Relaxed structures from a DFT study of a Si vacancy near the interface of SiO2 on 4H-SiC(1-100)

They can include metastable forms and reference structures, such as a clean host or a free molecule. Learned potentials proposed many of the starting structures, and made any amorphous part.

A periodic cell (C80H4O69Si111, charge -1, net moment 1 μB), relaxed in r2SCAN:
264
Lattice="12.3112 0 0 0 10.0772 0 -0.1149 0.7693 25.09" pbc="T T T"
C 4.081 5.525 0.077
H 3.048 10.054 0.138
C 4.477 7.038 0.172
C 1.445 7.213 0.239
Si 1.409 5.336 0.322
C 7.667 6.906 0.266
Si 7.359 4.872 0.372
Si 10.679 5.113 0.382
C 10.696 7.007 0.387
Si 6.296 2.731 0.901
Si 3.134 2.883 1.055
C 3.097 4.824 1.068
Si 6.11 7.652 1.085
Si 3.019 7.796 1.134
C 6.17 9.573 1.144
Si 0.012 2.662 1.15
Si 9.213 2.651 1.241
C 9.117 4.481 1.192
C 12.269 4.544 1.195
Si 9.148 7.678 1.209
Si 12.241 7.771 1.181
C 9.194 9.593 1.18
C 3.068 9.669 1.167
C 12.248 9.651 1.188
C 4.671 2.206 1.897
Si 1.53 0.236 2.015
Si 4.641 0.255 1.965
C 1.603 2.146 1.98
Si 7.668 0.147 2.081
Si 10.729 0.167 2.091
C 7.675 2.031 2.067
C 10.787 2.059 2.072
Si 6.236 5.265 2.84
Si 9.193 5.186 2.944
Si 3.11 5.311 2.893
C 12.291 7.119 2.944
C 3.064 7.191 2.921
C 6.148 7.166 2.913
Si 12.296 5.216 2.953
C 9.21 7.089 2.975
Si 4.635 2.762 3.726
Si 1.562 2.742 3.779
Si 7.679 2.711 3.809
Si 10.772 2.709 3.828
C 1.562 4.631 3.797
C 4.636 4.643 3.76
C 10.763 4.595 3.838
Si 7.671 7.746 3.83
Si 10.75 7.734 3.838
Si 1.522 7.778 3.814
Si 4.621 7.803 3.785
C 1.522 9.67 3.801
C 4.613 9.697 3.775
C 7.701 4.591 3.872
C 7.69 9.629 3.856
C 10.754 9.623 3.855
Si -0.008 0.205 4.705
Si 3.075 0.227 4.671
Si 6.143 0.213 4.691
Si 9.223 0.195 4.728
C 0.014 2.102 4.692
C 3.093 2.12 4.658
C 6.138 2.104 4.677
C 9.232 2.088 4.718
Si 4.622 5.255 5.544
Si 1.541 5.25 5.587
Si 7.692 5.233 5.608
Si 10.76 5.234 5.603
C 1.526 7.146 5.6
C 7.686 7.127 5.609
C 10.762 7.126 5.617
C 4.61 7.156 5.571
Si 3.075 2.732 6.439
Si 6.144 2.727 6.441
Si -0.004 2.725 6.467
Si 9.234 2.722 6.485
C -0.007 4.614 6.49
C 3.082 4.622 6.477
C 6.136 4.612 6.466
C 9.238 4.608 6.511
Si -0.015 7.759 6.495
Si 3.074 7.767 6.471
Si 6.149 7.764 6.468
Si 9.223 7.756 6.493
C -0.01 9.649 6.489
C 9.232 9.646 6.506
C 3.065 9.658 6.462
C 6.147 9.653 6.474
C 1.527 2.101 7.344
C 4.609 2.099 7.318
C 7.683 2.098 7.349
Si 4.606 10.281 7.341
C 10.779 2.104 7.392
Si 1.528 10.283 7.36
Si 7.687 10.281 7.362
Si 10.771 10.283 7.387
Si 6.135 5.242 8.228
C 6.156 7.135 8.246
Si -0.026 5.242 8.274
Si 3.073 5.242 8.266
Si 9.231 5.242 8.271
C -0.022 7.136 8.288
C 3.074 7.138 8.266
C 9.227 7.136 8.277
Si 1.509 2.715 9.115
Si 4.609 2.722 9.069
Si 7.679 2.724 9.114
C 1.51 4.605 9.149
C 7.67 4.612 9.101
Si 4.634 7.75 9.137
Si 1.527 7.76 9.15
Si 7.688 7.764 9.149
C 4.609 9.634 9.117
C 7.694 9.65 9.143
Si 10.772 2.729 9.179
C 4.621 4.611 9.167
C 10.751 4.621 9.218
Si 10.746 7.764 9.184
C 1.517 9.647 9.15
C 10.773 9.653 9.175
C 3.07 2.063 9.912
C 6.123 2.086 9.957
C 9.213 2.096 10.019
Si 3.075 10.243 10.003
Si 6.141 10.28 9.989
Si 9.231 10.289 10.042
C 0.005 2.113 10.105
Si -0.008 10.286 10.08
Si 7.658 5.249 10.845
Si 1.496 5.249 10.916
C 1.529 7.141 10.935
C 4.673 7.128 10.929
C 7.691 7.148 10.94
Si 4.657 5.234 10.977
Si 10.733 5.271 11.021
C 10.724 7.164 10.999
Si 3.048 2.713 11.608
Si 6.078 2.69 11.709
C 3.044 4.601 11.749
Si 9.221 2.7 11.791
C 9.132 4.577 11.779
Si 3.12 7.71 11.775
Si -0.02 7.774 11.815
Si 6.183 7.815 11.829
C 3.084 9.582 11.794
C 6.148 9.69 11.761
C 9.231 9.707 11.839
Si -0.003 2.767 11.921
C 6.216 4.563 11.859
C -0.034 4.662 11.937
Si 9.185 7.83 11.877
C -0.01 9.638 11.885
C 1.622 2.061 12.645
C 4.526 2.103 12.595
C 7.614 2.129 12.631
C 10.747 2.1 12.715
Si 1.577 10.234 12.685
Si 4.602 10.289 12.651
Si 7.658 10.341 12.672
Si 10.77 10.304 12.793
O 8.705 4.957 13.155
O 3.289 6.937 13.233
O 12.244 7.113 13.322
Si 7.159 4.46 13.522
Si 2.994 5.345 13.454
O 6.387 7.507 13.462
O 8.98 7.577 13.514
Si 0.084 5.514 13.627
H 10.68 2.494 13.739
O 2.127 2.533 13.948
O 7.319 2.847 13.886
Si 3.769 2.784 14.127
H 4.636 9.832 14.057
O 1.569 5.259 14.205
O 1.719 9.73 14.221
O 7.615 9.732 14.191
O 4.005 4.411 14.335
Si 7.658 8.102 14.339
O 10.817 9.842 14.372
O 11.384 5.094 14.821
O 6.638 5.128 14.865
O 4.186 2.08 15.497
O 2.782 7.746 15.727
Si 1.749 9.004 15.66
O 7.64 7.818 15.933
Si 11.173 9.415 15.9
O 0.224 8.524 15.959
Si 11.321 4.679 16.386
Si 6.097 5.161 16.385
O 11.009 3.091 16.481
O 5.054 6.404 16.467
O 9.939 8.677 16.61
O 11.503 0.612 16.82
Si 3.961 7.521 16.833
O 2.268 10.097 16.753
Si 4.186 2.835 16.929
O 5.479 3.779 16.961
O 2.95 3.862 17.12
O 0.441 4.93 17.145
O 10.109 5.435 17.124
O 4.606 9.016 17.107
O 7.409 5.273 17.27
Si 8.488 8.348 17.253
Si 11.69 2.028 17.498
O 0.933 2.42 17.716
Si 3.57 10.141 17.733
O 4.161 1.564 17.942
Si 1.52 3.927 17.851
Si 8.775 5.523 18.046
O 7.748 9.627 17.976
O 3.191 7.1 18.2
O 8.661 7.139 18.355
O 11.046 2.129 18.968
O 8.835 4.355 19.187
O 3.156 9.582 19.198
O 1.771 4.334 19.391
Si 7.958 10.18 19.529
Si 3.281 7.995 19.556
O 9.532 9.788 19.668
O 7.836 1.765 19.813
O 4.766 7.724 20.118
Si 8.5 3.234 20.359
O 11.628 8.169 20.361
O 2.017 7.598 20.455
O 6.944 9.267 20.471
Si 11.253 2.155 20.579
Si 10.591 9.357 20.808
Si 1.16 4.367 20.889
O 0.306 5.744 21.043
O 9.871 2.797 21.112
O 0.187 3.077 21.058
Si 0.544 7.351 21.075
Si 6.061 7.987 21.057
O 11.458 10.709 21.109
O 6.894 6.602 21.204
O 7.698 4.12 21.479
O 2.423 4.292 21.943
O 9.578 8.889 21.97
Si 7.678 5.586 22.241
O 9.144 6.333 22.405
O 5.424 8.193 22.516
O 0.559 7.904 22.579
Si 9.275 7.801 23.114
O 2.897 8.901 23.083
Si 2.667 4.663 23.503
Si 1.373 8.79 23.642
Si 4.424 8.781 23.614
O 0.778 10.321 23.67
O 4.98 10.319 23.738
O 7.687 0.767 23.835
O 7.12 5.446 23.753
O 3.858 5.793 23.846
O 10.509 0.845 23.887
O 1.294 5.418 23.925
O 7.902 8.094 23.967
H 10.642 5.453 24.066
O 10.573 8.085 24.055
Si 6.196 0.964 24.522
O 2.942 3.386 24.493
Si 11.991 1.045 24.562
Si 9.077 1.144 24.607
O 5.973 2.559 24.631
O -0.076 2.664 24.755
O 9.079 2.767 24.825

A periodic cell (C80H4O69Si111, charge +1, net moment 1 μB), relaxed in r2SCAN:
264
Lattice="12.3112 0 0 0 10.0772 0 -0.1149 0.7693 25.09" pbc="T T T"
C 3.969 5.583 0.044
H 3.046 10.041 0.129
C 7.67 6.92 0.247
C 4.463 7.006 0.156
C 1.44 7.22 0.237
Si 7.502 4.909 0.251
Si 1.385 5.356 0.301
Si 10.716 5.126 0.357
C 10.697 7.016 0.376
Si 6.276 2.714 0.994
Si 0.018 2.657 1.144
Si 3.128 2.864 1.056
C 3.139 4.842 1.063
Si 6.116 7.663 1.089
C 6.163 9.574 1.141
Si 9.231 2.647 1.232
C 9.149 4.486 1.156
C 12.294 4.546 1.194
Si 9.161 7.697 1.21
Si 2.994 7.8 1.16
Si 12.235 7.783 1.185
C 9.193 9.603 1.169
C 3.072 9.662 1.159
C 12.248 9.66 1.179
C 4.656 2.205 1.921
Si 1.525 0.232 2.018
Si 4.633 0.241 1.981
C 1.609 2.148 1.974
Si 7.672 0.143 2.082
Si 10.732 0.171 2.091
C 7.681 2.041 2.067
C 10.791 2.064 2.065
Si 9.197 5.198 2.931
Si 3.091 5.327 2.917
C 6.142 7.136 2.896
C 12.286 7.123 2.94
C 3.054 7.196 2.927
Si 12.292 5.224 2.959
Si 6.172 5.265 2.984
C 9.207 7.095 2.964
Si 1.555 2.739 3.788
Si 4.615 2.743 3.764
Si 7.678 2.697 3.825
Si 10.769 2.709 3.83
C 1.556 4.631 3.794
C 4.602 4.631 3.785
C 7.687 4.586 3.842
C 10.751 4.596 3.821
Si 7.68 7.747 3.836
Si 10.748 7.74 3.845
Si 1.506 7.785 3.831
Si 4.605 7.803 3.799
C 7.682 9.627 3.848
C 10.749 9.627 3.849
C 1.517 9.673 3.798
C 4.61 9.691 3.776
Si -0.015 0.207 4.714
Si 3.064 0.22 4.687
Si 6.14 0.209 4.705
Si 9.221 0.191 4.735
C 0.008 2.105 4.687
C 3.081 2.114 4.666
C 6.133 2.1 4.679
C 9.227 2.087 4.712
Si 7.684 5.236 5.618
Si 10.753 5.237 5.604
Si 1.53 5.252 5.6
Si 4.601 5.257 5.587
C 1.519 7.147 5.6
C 7.678 7.126 5.6
C 10.755 7.127 5.612
C 4.603 7.154 5.57
Si -0.012 2.725 6.475
Si 3.064 2.728 6.459
Si 6.138 2.722 6.457
Si 9.228 2.718 6.494
C -0.017 4.614 6.482
C 3.067 4.619 6.483
C 6.129 4.61 6.462
C 9.227 4.606 6.496
Si -0.023 7.761 6.506
Si 3.064 7.769 6.485
Si 6.143 7.765 6.48
Si 9.219 7.757 6.501
C -0.017 9.65 6.486
C 9.225 9.645 6.502
C 3.059 9.657 6.464
C 6.141 9.652 6.473
C 1.518 2.1 7.345
C 4.602 2.097 7.319
C 7.677 2.097 7.348
C 10.772 2.104 7.387
Si 1.519 10.283 7.372
Si 4.6 10.28 7.354
Si 7.683 10.28 7.373
Si 10.765 10.282 7.396
Si 6.13 5.241 8.24
C 6.15 7.134 8.243
Si -0.034 5.242 8.28
Si 3.063 5.242 8.283
Si 9.223 5.242 8.276
C -0.029 7.136 8.285
C 3.068 7.137 8.265
C 9.22 7.135 8.271
Si 1.501 2.714 9.126
Si 4.603 2.721 9.081
Si 7.674 2.723 9.125
C 1.501 4.604 9.147
C 7.665 4.61 9.097
Si 4.628 7.749 9.145
C 4.604 9.633 9.117
C 7.689 9.649 9.142
Si 10.766 2.728 9.187
C 4.615 4.61 9.165
C 10.744 4.62 9.21
Si 1.521 7.76 9.158
Si 7.683 7.764 9.156
Si 10.74 7.764 9.19
C 1.511 9.647 9.15
C 10.767 9.653 9.173
C 3.063 2.063 9.912
C 6.119 2.086 9.958
C 9.208 2.095 10.018
Si 3.069 10.243 10.011
Si 6.137 10.279 9.997
Si 9.226 10.288 10.05
C -0.003 2.112 10.105
Si -0.014 10.285 10.087
Si 7.653 5.249 10.85
Si 1.491 5.249 10.923
C 1.524 7.14 10.933
C 4.669 7.127 10.928
C 7.686 7.147 10.937
Si 4.653 5.234 10.986
Si 10.728 5.271 11.024
C 10.719 7.163 10.995
Si 3.043 2.712 11.615
Si 6.073 2.689 11.717
C 3.04 4.6 11.748
Si 9.217 2.698 11.797
C 9.128 4.575 11.777
Si 3.116 7.71 11.779
Si -0.025 7.775 11.818
Si 6.178 7.814 11.832
C 3.08 9.581 11.794
C 6.144 9.688 11.762
C 9.227 9.706 11.839
Si -0.007 2.766 11.929
C 6.212 4.562 11.858
C -0.038 4.661 11.932
Si 9.181 7.829 11.88
C -0.014 9.638 11.884
C 1.617 2.059 12.648
C 4.521 2.101 12.594
C 7.61 2.127 12.632
C 10.742 2.099 12.717
Si 1.573 10.232 12.692
Si 4.598 10.288 12.656
Si 7.654 10.339 12.678
Si 10.766 10.303 12.798
O 8.702 4.957 13.149
O 3.288 6.935 13.232
O 12.238 7.112 13.319
Si 7.158 4.46 13.527
Si 2.993 5.345 13.459
O 6.383 7.501 13.458
O 8.976 7.571 13.51
Si 0.081 5.514 13.627
H 10.674 2.494 13.742
O 2.123 2.534 13.948
O 7.314 2.846 13.885
Si 3.767 2.781 14.132
H 4.632 9.826 14.059
O 1.565 5.258 14.202
O 1.722 9.722 14.222
O 7.611 9.725 14.192
O 4.006 4.409 14.333
Si 7.654 8.095 14.338
O 10.818 9.835 14.37
O 11.378 5.083 14.809
O 6.64 5.132 14.866
O 4.189 2.072 15.495
O 2.786 7.737 15.731
Si 1.751 8.995 15.663
O 7.641 7.806 15.93
Si 11.177 9.407 15.898
O 0.226 8.515 15.957
Si 11.327 4.678 16.377
Si 6.102 5.154 16.387
O 11.01 3.091 16.482
O 5.058 6.395 16.475
O 9.942 8.672 16.608
O 11.508 0.607 16.816
Si 3.966 7.513 16.832
O 2.27 10.088 16.756
Si 4.198 2.828 16.927
O 5.493 3.768 16.959
O 2.966 3.863 17.113
O 0.45 4.93 17.13
O 10.121 5.447 17.112
O 4.61 9.007 17.115
Si 8.492 8.339 17.242
O 7.415 5.265 17.272
Si 11.702 2.024 17.484
O 0.943 2.42 17.705
Si 3.575 10.139 17.729
Si 1.53 3.926 17.826
O 4.166 1.56 17.944
Si 8.787 5.525 18.028
O 7.75 9.621 17.965
O 3.199 7.092 18.208
O 8.663 7.137 18.355
O 11.067 2.121 18.964
O 8.864 4.356 19.175
O 3.165 9.582 19.203
O 1.777 4.335 19.375
Si 3.285 7.997 19.548
Si 7.969 10.182 19.501
O 9.542 9.788 19.655
O 7.852 1.763 19.793
O 4.761 7.721 20.148
Si 8.53 3.222 20.32
O 11.628 8.16 20.376
O 2.029 7.603 20.471
O 6.958 9.274 20.465
Si 11.27 2.149 20.567
Si 10.599 9.364 20.79
Si 1.163 4.359 20.858
Si 6.077 8.001 21.036
O 9.887 2.79 21.105
O 0.205 3.069 21.068
O 0.324 5.738 21.06
Si 0.553 7.347 21.067
O 11.471 10.705 21.113
O 6.909 6.613 21.213
O 7.725 4.113 21.453
O 2.441 4.285 21.933
O 9.578 8.911 21.966
Si 7.726 5.577 22.176
O 9.173 6.339 22.402
O 5.465 8.213 22.523
O 0.571 7.886 22.588
Si 9.292 7.816 23.091
O 2.907 8.907 23.102
Si 2.646 4.614 23.485
Si 1.369 8.8 23.627
Si 4.443 8.81 23.579
O 7.183 5.395 23.719
O 0.785 10.329 23.668
O 7.673 0.789 23.836
O 4.971 10.351 23.752
O 10.509 0.857 23.883
O 1.318 5.42 23.922
O 3.855 5.813 23.912
H 10.688 5.463 24.044
O 7.906 8.083 23.962
O 10.575 8.106 24.052
Si 6.194 1 24.526
Si 11.992 1.053 24.549
O 2.972 3.378 24.491
Si 9.077 1.155 24.591
O 5.99 2.609 24.681
O -0.064 2.673 24.746
O 9.072 2.778 24.816

A periodic cell (C80H4O69Si111, charge +2), relaxed in r2SCAN:
264
Lattice="12.3112 0 0 0 10.0772 0 -0.1149 0.7693 25.09" pbc="T T T"
Si 7.514 5.159 0.111
C 7.716 7.072 0.135
H 3.005 10.005 0.166
Si 10.728 5.131 0.32
Si 1.532 5.271 0.313
C 10.728 7.024 0.343
C 1.514 7.156 0.269
C 4.463 4.661 0.39
Si 6.122 7.85 0.937
C 5.851 4.583 1.006
Si 12.279 2.642 1.144
C 0.013 4.53 1.148
C 9.082 4.551 1.087
C 6.159 9.71 1.117
Si 3.015 2.664 1.16
Si 6.074 2.657 1.151
Si 9.169 2.707 1.196
C 3.186 4.625 1.165
Si 9.184 7.759 1.174
Si 12.247 7.752 1.201
C 3.042 9.645 1.202
C 12.231 9.628 1.184
C 9.18 9.655 1.15
Si 2.912 7.826 1.252
Si 4.603 0.197 2.04
C 1.502 2.077 2.045
C 4.545 2.074 2.023
C 10.726 2.086 2.049
Si 1.463 0.187 2.067
Si 7.662 0.201 2.074
Si 10.706 0.186 2.084
C 7.62 2.106 2.051
C 6.087 7.131 2.757
Si 6.045 5.23 2.865
Si 9.147 5.217 2.887
Si 12.268 5.195 2.938
C 3.046 7.113 2.927
C 9.182 7.112 2.915
C 12.265 7.095 2.94
Si 3.069 5.218 2.971
Si 1.495 2.701 3.837
Si 4.56 2.7 3.83
Si 7.633 2.716 3.826
Si 10.722 2.705 3.824
C 1.508 4.59 3.812
C 4.575 4.592 3.83
C 7.602 4.606 3.759
C 10.704 4.593 3.783
Si 7.637 7.745 3.772
Si 10.717 7.734 3.833
Si 4.596 7.756 3.792
C 1.485 9.627 3.823
C 4.582 9.634 3.8
C 7.648 9.631 3.818
C 10.718 9.624 3.836
Si 1.47 7.744 3.85
Si 3.034 0.18 4.713
Si 6.115 0.186 4.715
Si 9.185 0.186 4.728
Si 12.255 0.184 4.73
C 3.028 2.075 4.702
C 6.102 2.079 4.688
C 9.18 2.085 4.699
C 12.26 2.082 4.702
C 7.638 7.123 5.548
Si 1.494 5.221 5.617
Si 4.575 5.226 5.61
Si 7.633 5.231 5.571
Si 10.716 5.226 5.584
C 1.498 7.115 5.605
C 4.585 7.122 5.561
C 10.725 7.117 5.593
Si 3.026 2.703 6.488
Si 6.112 2.705 6.472
Si 9.19 2.708 6.49
Si 12.256 2.707 6.489
C 3.035 4.594 6.493
C 6.108 4.592 6.461
C 9.181 4.598 6.457
C 12.251 4.596 6.476
Si 3.045 7.742 6.491
Si 6.12 7.748 6.474
Si 9.184 7.746 6.479
Si 12.256 7.743 6.507
C 3.032 9.629 6.476
C 6.117 9.633 6.473
C 9.193 9.634 6.489
C 12.262 9.629 6.491
C 4.574 2.078 7.326
C 7.65 2.081 7.35
C 1.477 2.08 7.355
C 10.73 2.09 7.388
Si 1.488 10.262 7.383
Si 4.576 10.26 7.363
Si 7.657 10.265 7.378
Si 10.731 10.267 7.4
Si 6.111 5.226 8.241
C 6.132 7.118 8.234
C 9.192 7.124 8.25
Si 3.038 5.223 8.293
Si 9.192 5.23 8.258
Si 12.247 5.226 8.281
C 3.049 7.117 8.265
C 12.259 7.119 8.279
Si 1.471 2.699 9.138
Si 4.58 2.706 9.091
Si 7.651 2.709 9.13
C 1.473 4.589 9.147
C 7.645 4.596 9.091
Si 4.611 7.733 9.147
C 4.584 9.617 9.12
C 7.668 9.635 9.142
Si 10.736 2.715 9.192
C 4.595 4.595 9.163
C 10.713 4.606 9.198
Si 1.499 7.744 9.158
Si 10.714 7.75 9.183
Si 7.662 7.75 9.154
C 1.487 9.63 9.153
C 10.742 9.638 9.171
C 3.038 2.049 9.914
C 6.098 2.072 9.959
C 9.184 2.08 10.021
Si 3.048 10.229 10.015
Si 6.117 10.266 10.002
C -0.031 2.099 10.11
Si -0.037 10.272 10.093
Si 9.204 10.275 10.056
Si 7.638 5.237 10.847
Si 1.471 5.237 10.926
C 1.507 7.128 10.93
C 4.656 7.115 10.927
C 7.671 7.135 10.933
Si 4.639 5.222 10.988
Si 10.71 5.259 11.02
C 10.701 7.152 10.986
Si 3.025 2.7 11.621
Si 6.057 2.679 11.721
C 3.025 4.59 11.745
Si 9.2 2.686 11.8
C 9.114 4.562 11.768
Si 3.101 7.701 11.778
Si -0.042 7.765 11.814
Si 6.166 7.804 11.838
C 3.065 9.571 11.791
C 6.129 9.677 11.764
C 9.213 9.696 11.842
Si -0.026 2.755 11.94
C 6.199 4.552 11.855
C 12.255 4.651 11.931
Si 9.166 7.819 11.88
C -0.029 9.628 11.886
C 4.506 2.091 12.592
C 7.594 2.118 12.633
C 1.603 2.047 12.659
C 10.723 2.089 12.722
Si 1.562 10.218 12.699
Si 4.582 10.278 12.658
Si 7.639 10.33 12.682
Si 10.755 10.293 12.807
O 8.696 4.948 13.137
O 3.277 6.933 13.231
O 12.222 7.104 13.313
Si 7.154 4.454 13.523
Si 2.988 5.34 13.457
O 6.379 7.496 13.463
O 8.969 7.562 13.509
Si 0.075 5.509 13.626
H 10.65 2.484 13.746
O 7.3 2.841 13.884
O 2.117 2.524 13.956
Si 3.763 2.778 14.132
H 4.617 9.816 14.06
O 1.561 5.253 14.195
O 1.736 9.689 14.219
O 7.603 9.719 14.194
O 4.006 4.407 14.322
Si 7.652 8.09 14.344
O 10.833 9.834 14.379
O 11.398 5.084 14.827
O 6.66 5.143 14.86
O 4.209 2.083 15.492
Si 1.779 8.987 15.674
O 2.81 7.726 15.778
O 7.66 7.816 15.94
Si 11.206 9.416 15.908
O 0.251 8.518 15.974
Si 11.378 4.693 16.397
Si 6.15 5.163 16.39
O 11.057 3.108 16.502
O 5.115 6.411 16.482
O 9.97 8.682 16.616
O 2.306 10.103 16.741
O 11.543 0.618 16.825
Si 4.024 7.526 16.85
Si 4.239 2.848 16.92
O 5.539 3.777 16.954
O 3.013 3.889 17.109
O 10.182 5.484 17.121
O 4.652 9.032 17.104
O 0.498 4.94 17.165
Si 8.521 8.35 17.245
O 7.477 5.256 17.261
Si 11.758 2.036 17.488
O 1.002 2.425 17.709
Si 3.613 10.165 17.71
Si 1.588 3.931 17.843
O 4.205 1.582 17.937
Si 8.841 5.543 18.019
O 7.797 9.635 17.985
O 3.33 7.105 18.265
O 8.688 7.149 18.361
O 11.135 2.152 18.974
O 8.948 4.379 19.169
O 3.203 9.62 19.189
O 1.872 4.312 19.4
Si 8.076 10.211 19.501
Si 3.377 8.055 19.572
O 9.654 9.799 19.615
O 7.961 1.788 19.792
O 4.831 7.858 20.247
Si 8.629 3.248 20.31
O 11.747 8.151 20.4
O 2.144 7.638 20.51
O 7.08 9.341 20.519
Si 11.356 2.172 20.572
Si 10.722 9.383 20.745
Si 1.292 4.326 20.896
O 9.974 2.816 21.121
O 0.292 3.071 21.102
O 0.492 5.728 21.121
Si 0.678 7.341 21.09
Si 6.17 8.102 21.094
O 11.581 10.721 21.095
O 6.957 6.686 21.229
O 7.81 4.158 21.428
O 9.7 8.967 21.93
O 2.568 4.151 21.988
Si 7.808 5.627 22.122
O 9.249 6.394 22.367
O 0.712 7.885 22.613
O 5.601 8.348 22.622
Si 9.401 7.873 23.035
O 3.064 8.872 23.311
Si 2.771 4.427 23.554
O 7.247 5.453 23.658
Si 1.472 8.778 23.679
Si 4.624 9.037 23.664
O 0.85 10.293 23.722
O 4.979 10.627 23.669
O 7.66 0.923 23.831
O 10.523 0.857 23.88
O 1.573 5.452 23.898
O 8.03 8.241 23.886
H 10.694 5.465 24.009
O 10.675 8.11 24.026
O 4.225 5.236 24.17
Si 6.201 1.196 24.517
Si 12.011 1.025 24.55
Si 9.093 1.21 24.571
O 2.819 3.17 24.601
O 5.962 2.794 24.725
O -0.069 2.645 24.757
O 9.088 2.83 24.789
